S-doped Σ13 (431)[$\bar{1}$11] symmetric tilt grain boundary in fcc Cu (substituting on the most open Cu site, one solute atom per 0.98 nm²) was studied in DFT-r2SCAN (remark: this method missed its lab check), where its dopant or impurity segregation energy, bulk Cu substitutional site as zero (negative if trapped) equals -0.52 eV.